Computed values

## L12 LaPd3 (space group Pm-3m, no. 221)
r2SCAN meta-GGA results
ρ: 10.26 g/cm^3
crystal binding energy relative to isolated atoms: 4.88 eV/atom
N(E_F): 0.23 per eV per atom

## yttrium orthovanadate (space group Cmcm, no. 63), (1 1 2) surface plane
r2SCAN meta-GGA results
E_vac − E_VBM: 7.13 eV

## Nd3O7Ta (space group C222_1, no. 20)
HSE06 hybrid DFT results
remark: 4f levels left out
theoretical minimum direct energy gap: 5.37 eV
bandgap calculated with spin–orbit coupling (SOC): 5.02 eV

## β-silicon nitride (space group P6_3/m, no. 176), (11-20) surface plane
G0W0@r²SCAN, with the vacuum from r²SCAN results
one-shot GW electron affinity at the most stable facet: 0.63 eV
ionisation energy of the most stable surface (G₀W₀): 7.38 eV
experimental value: Si3N4 (amorphous): electron affinity = 2.1 eV

## Ag3Ca3Zn2 (space group Cmcm, no. 63)
r2SCAN meta-GGA results
V/N: 23.2 Å^3/atom

## CsLaP2S6 (space group P2_1/c, no. 14)
r²SCAN+U, at the ground state's structure results
estimated E_C − E_5d(Ce³⁺): 0.38 eV

## SrSbSe3 (space group P212121), (011) surface
r²SCAN+rVV10 results
E_vac − E_VBM: 5.41 eV

## CaLi2Sn4 (space group I4/mmm, no. 139)
r2SCAN meta-GGA results
formation enthalpy: -0.37 eV/atom

## Ba3V2O7 (space group I4/mmm)
r²SCAN+U results
formation enthalpy: -2.91 eV/atom

## MgRhSi (space group Pnma, no. 62), (1 0 1) surface plane
RPBE results
DFT (RPBE) adsorption energy for H*: -0.40 eV
*CO adsorption energy ΔE from RPBE: -1.27 eV
ΔE_H* − ΔE_CO* from RPBE: 0.88 eV

## ScRuGe (space group P-62m)
r2SCAN meta-GGA results
shear modulus: 91 GPa
Young's modulus: 229 GPa

## Ag2CdZn3Ga2S8 (space group P1)
HSE06 hybrid DFT results
theoretical minimum direct energy gap: 2.71 eV

## InSr (space group Fdd2, no. 43)
r2SCAN meta-GGA results
shear modulus: 20 GPa
Young's modulus: 49 GPa

## O11Sr4Zr4 (space group Pm, no. 6)
r2SCAN meta-GGA results
theoretical band gap: 0.21 eV

## AuN4Ti5 (space group P6_3/mmc, no. 194)
r2SCAN meta-GGA results
shear modulus: 116 GPa
Young's modulus: 300 GPa

## Ga2V3O8 (space group R-3m)
HSE06 hybrid DFT results
theoretical band gap: 1.13 eV